Computed values

- Sn3Ge4C in P3m1, at 3 GPa: r2SCAN+D3(BJ) cell volume per atom 22.8 Å³ per atom
- Mg3Pd2In in P4/mmm: MACE-MPA-0 (machine-learned potential) cell volume per atom 18.4 Å³ per atom